Calculated properties

When a shorted ZrO2 FeCAP (Pca21 phase, (001) orientation) with RhAl(110) on both sides (thickness 8 cation planes, CsCl-structured RhAl strained in plane to the ferroelectric, atomically sharp interfaces, monodomain, polarization with respect to the cubic fluorite phase) is calculated with RPBE on r²SCAN+rVV10 geometries (remark: not checked against measurements), the out-of-plane E-field in the film (negative if depolarizing) is 2.9 MV/cm. When the short-circuited Pt/o-Hf0.5Zr0.5O2/Pt heterostructure (polar Pca2_1 phase, all layers (111)-oriented) (6 cation planes thick, ordered alloy, fcc Pt strained to fit the film, abrupt single-domain model, polarization counted from cubic fluorite, with 1/2 H added for each outermost cation at its top interface, polarized toward the top interface) is calculated with TASK on r²SCAN+rVV10 geometries (remark: not checked against measurements; an electrode reconstructed), the out-of-plane E-field in the film (negative if depolarizing) is -2.0 MV/cm. When the TaN/o-Hf0.5Zr0.5O2/TaN stack in short circuit ((001)-oriented Pca2_1 film, Ta-terminated (111) electrodes) (single-domain ordered alloy with 8 cation layers, abrupt contacts to rock-salt TaN strained to the film's lattice, zero of polarization at cubic fluorite, polarized away from the top contact, where 1/2 O is added per outermost cation) is calculated with r²SCAN+rVV10 (remark: not checked against measurements; an electrode reconstructed), the out-of-plane E-field in the film (negative if depolarizing) is 6.2 MV/cm. When a shorted capacitor of polar (Pca21) Hf0.5Zr0.5O2 (001) between Ti-ended TiN(111) electrodes (8 cation planes thick, ordered alloy, rock-salt TiN strained to fit the film, single domain, polarization counted from cubic fluorite, with Ge in place of all the outermost cations at its top interface, polarized toward the top interface) is calculated with LDA on r²SCAN+rVV10 geometries (remark: not checked against measurements; an interface reacted), the out-of-plane E-field in the film (negative if depolarizing) is 4.0 MV/cm. When a short-circuited Mo(110)/Hf0.5Zr0.5O2(001)/Mo(110) capacitor with a polar Pca2_1 film (8 cation planes thick, ordered alloy, bcc Mo strained to fit the film, abrupt single-domain model, polarization counted from cubic fluorite, with 1/6 O removed for each outermost cation at its top interface, polarized toward the top interface) is calculated with TASK on r²SCAN+rVV10 geometries (remark: not checked against measurements), the out-of-plane E-field in the film (negative if depolarizing) is 0.2 MV/cm. We ran LDA on r²SCAN+rVV10 geometries on a short-circuited CoSi2(001)/Hf0.5Zr0.5O2(001)/CoSi2(001) capacitor with a ferroelectric Pca2_1 film and Si-terminated electrodes (10-cation-layer single-domain film, chemically ordered alloy, fluorite-type CoSi2 electrodes strained to match it, atomically abrupt interfaces, cubic fluorite as the polarization reference) (remark: not checked against measurements; the electrode is strained by up to 5.1%) and found that its out-of-plane E-field in the film (negative if depolarizing) is 0.2 MV/cm. When a shorted capacitor of polar (Pca21) ZrO2 (001) on Ti-ended TiN(111) and under Mo(110) (8 cation planes thick, rock-salt TiN and bcc Mo strained to fit the film, abrupt single-domain model, polarization counted from cubic fluorite, polarized away from the top interface) is calculated with LDA on r²SCAN+rVV10 geometries (remark: not checked against measurements; a band edge is near the Fermi level in r2SCAN+rVV10, so carriers may spill into the film), the out-of-plane E-field in the film (negative if depolarizing) is -5.0 MV/cm. We ran PBEsol on r²SCAN+rVV10 geometries on (0001)-oriented wurtzite Al0.67Sc0.33N between shorted (110)-oriented molybdenum electrodes (8 cation planes thick, ordered alloy with zigzag chains of the rarer cation, bcc Mo strained to fit the film, abrupt single-domain model, with 1 N removed and 1 O added for each outermost cation at its top interface, polarized away from the top interface) (remark: not checked against measurements) and found that its out-of-plane E-field in the film (negative if depolarizing) is 2.5 MV/cm. When the ZrN/o-HfO2/ZrN stack in short circuit ((001)-oriented Pca2_1 film, N-terminated (111) electrodes) (thickness: 8 cation planes, electrodes: ZrN (B1) strained to the film, model: abrupt single-domain, P reference: cubic fluorite) is calculated with r²SCAN+rVV10 (remark: not checked against measurements; the electrode is strained by up to 6.9%; an electrode reconstructed), the out-of-plane E-field in the film (negative if depolarizing) is 8.7 MV/cm. When the TiB2/o-ZrO2/TiB2 stack in short circuit ((001)-oriented Pca2_1 film, Ti-terminated (0001) electrodes) (thickness 8 cation planes, AlB2-structured TiB2 strained in plane to the ferroelectric, atomically sharp interfaces, monodomain, polarization with respect to the cubic fluorite phase) is calculated with TASK on r²SCAN+rVV10 geometries (remark: not checked against measurements; the film became distorted at an interface), the out-of-plane E-field in the film (negative if depolarizing) is -2.7 MV/cm. When a short-circuited Ir(111)/HfO2(001)/Ir(111) capacitor with a polar Pca2_1 film (MFM stack with abrupt interfaces, single-domain FE of 8 cation layers, FCC iridium strained to the FE lattice, P counted from nonpolar cubic fluorite) is calculated with LDA on r²SCAN+rVV10 geometries (remark: not checked against measurements; the electrode is strained by up to 6.4%), the out-of-plane E-field in the film (negative if depolarizing) is 1.6 MV/cm. We ran RPBE on r²SCAN+rVV10 geometries on (0001)-oriented wurtzite Zn0.67Mg0.33O between shorted (110)-oriented tungsten electrodes (thickness 8 cation planes, ordered alloy, minority cation in zigzag chains, electrode bcc W strained to match the film, single polar domain) (remark: not checked against measurements; the electrode is strained by up to 5.7%; an interface reacted; carriers spilled into the film in r2SCAN+rVV10, so barriers and fields reflect a pinned band edge, not the interface) and found that its out-of-plane E-field in the film (negative if depolarizing) is 3.5 MV/cm. When a short-circuited Ru(0001)/Hf0.5Zr0.5O2(111)/Ru(0001) capacitor with a polar Pca2_1 film (6 cation planes thick, ordered alloy, hcp Ru strained to fit the film, abrupt single-domain model, polarization counted from cubic fluorite, with Sc in place of all the outermost cations and 1/2 O removed for each outermost cation at its top interface, polarized away from the top interface) is calculated with LDA on r²SCAN+rVV10 geometries (remark: not checked against measurements), the out-of-plane E-field in the film (negative if depolarizing) is -1.3 MV/cm. When a short-circuited W(110)/ZrO2(001)/W(110) capacitor with a polar Pca2_1 film (8 cation planes thick, bcc W strained to fit the film, abrupt single-domain model, polarization counted from cubic fluorite, with 1/2 H added for each outermost cation at its top interface, polarized toward the top interface) is calculated with r²SCAN+rVV10 (remark: not checked against measurements), the out-of-plane E-field in the film (negative if depolarizing) is 0.8 MV/cm. When a shorted capacitor of polar (Pca21) Hf0.5Zr0.5O2 (001) on Ti-ended TiN(111) and under Au(111) (8 cation planes thick, ordered alloy, rock-salt TiN and fcc Au strained to fit the film, abrupt single-domain model, polarization counted from cubic fluorite, polarized toward the top interface) is calculated with RPBE on r²SCAN+rVV10 geometries (remark: not checked against measurements; an electrode reconstructed), the out-of-plane E-field in the film (negative if depolarizing) is 11.9 MV/cm. When the TiN/o-ZrO2/TiN stack in short circuit ((001)-oriented Pca2_1 film, Ti-terminated (111) electrodes) (8 cation planes thick, rock-salt TiN strained to fit the film, abrupt single-domain model, polarization counted from cubic fluorite, with 1/2 O added for each outermost cation at its top interface, polarized toward the top interface) is calculated with LDA on r²SCAN+rVV10 geometries (remark: not checked against measurements), the out-of-plane E-field in the film (negative if depolarizing) is -2.5 MV/cm. We ran PBEsol on r²SCAN+rVV10 geometries on a capacitor stack at 0 V (film: wurtzite ZnO (0001), both electrodes: Hf (0001)) (8 cation layers, hcp Hf electrodes strained to the film's in-plane lattice, single domain) (remark: not checked against measurements; an interface reacted; sensitive to the k-mesh; a band edge is near the Fermi level in r2SCAN+rVV10, so carriers may spill into the film) and found that its out-of-plane E-field in the film (negative if depolarizing) is 1.2 MV/cm. When tetragonal (P4mm) BaTiO3(001) sandwiched between short-circuited Pt(001) electrodes (17 cation planes thick, ending in TiO2, fcc Pt strained to fit the film, abrupt single-domain model, with Al in place of all the outermost cations at its top interface, polarized toward the top interface, reached by spontaneous reversal from the opposite polarity) is calculated with RPBE on r²SCAN+rVV10 geometries (remark: not checked against measurements; carriers spilled into the film in r2SCAN+rVV10, so barriers and fields reflect a pinned band edge, not the interface), the out-of-plane E-field in the film (negative if depolarizing) is -1.4 MV/cm. When (0001)-oriented wurtzite AlN between shorted (111)-oriented platinum electrodes (8 cation planes thick, fcc Pt strained to fit the film, abrupt single-domain model, with 1 N removed and 1 O added for each outermost cation at its top interface, polarized away from the top interface) is calculated with TASK on r²SCAN+rVV10 geometries (remark: not checked against measurements; an electrode reconstructed), the out-of-plane E-field in the film (negative if depolarizing) is 4.8 MV/cm. We ran RPBE on r²SCAN+rVV10 geometries on a shorted capacitor of tetragonal (P4mm) BaTiO3 (001) between Ru(0001) electrodes (11 cation planes thick, ending in TiO2, hcp Ru strained to fit the film, abrupt single-domain model) (remark: not checked against measurements; carriers spilled into the film in r2SCAN+rVV10, so barriers and fields reflect a pinned band edge, not the interface) and found that its out-of-plane E-field in the film (negative if depolarizing) is -1.4 MV/cm. When (100)-oriented t-HfO2 (P42/nmc) between two ruthenium (0001) electrodes shorted together (8 cation planes thick, clamped to the polar phase's lattice, pseudocubic indices, fourfold axis in the plane along the polar phase's long axis, hcp Ru strained to fit the film, abrupt single-domain model) is calculated with r²SCAN+rVV10 (remark: not checked against measurements; the electrode is strained by up to 6.4%; the film's middle turned polar), the through-thickness electric field in the film (absolute value) is 2.4 MV/cm. When (0001)-oriented wurtzite Al0.67Sc0.33N between shorted (111)-oriented platinum electrodes (N = 8 cation planes, ordered alloy, minority cation in zigzag chains, fcc Pt strained to the film, abrupt monodomain model, Nb monolayer substituted for the interfacial electrode plane at the top, polarization directed at the top interface) is calculated with r²SCAN+rVV10 (remark: not checked against measurements; an electrode reconstructed), the out-of-plane E-field in the film (negative if depolarizing) is -0.9 MV/cm. When a shorted capacitor of polar (Pca21) Hf0.5Zr0.5O2 (001) between W(110) electrodes (8 cation planes thick, ordered alloy, bcc W strained to fit the film, abrupt single-domain model, polarization counted from cubic fluorite, with Ti in place of all the outermost cations at its top interface, polarized toward the top interface) is calculated with LDA on r²SCAN+rVV10 geometries (remark: not checked against measurements), the out-of-plane E-field in the film (negative if depolarizing) is 3.1 MV/cm. When a shorted capacitor of tetragonal (P42/nmc) HfO2 (100) between O-ended RuO2(100) electrodes (8 cation planes thick, clamped to the polar phase's lattice, pseudocubic indices, fourfold axis in the plane along the polar phase's long axis, rutile RuO2 strained to fit the film, abrupt single-domain model) is calculated with RPBE on r²SCAN+rVV10 geometries (remark: not checked against measurements; the film's middle turned polar; an electrode reconstructed), the through-thickness electric field in the film (absolute value) is 0.4 MV/cm.